Simulation summary

r2SCAN gives YScIn2N4 in I-4m2, #119 (lattice parameters set to YScGa2N4 values) an energy at which optical absorption first reaches 10 per micrometre of 3.412 eV, a reflectance at 589 nm of 23.77 %, a refractive index at 589 nm of 2.903, a k at 589 nm of 0.000, a refractive index at 193 nm of 2.466 and a k at 193 nm of 1.929. mBJ gives AuCl3 in P21/c, #14 (+4.5% [001]/[010] shear strain) an energy at which optical absorption first reaches 10 per micrometre of 2.287 eV, a reflectance at 589 nm of 20.62 %, a refractive index at 589 nm of 2.653, a k at 589 nm of 0.153, a refractive index at 193 nm of 1.488 and a k at 193 nm of 0.156.